DFT results

Formula  Space group  System  Method  Remark  Cd 3d core-level binding energy shift from the defect-free crystal [eV]
zincblende cadmium(II) telluride  #216  substitutional Ta impurity at the Cd site, charge +3, atom: Cd with 4 Te at 2.80 to 3.10 Å, 4.8 Å from the defect  PBEsol ΔSCF on r²SCAN geometries  such values missed their lab check, which had only other elements  0.77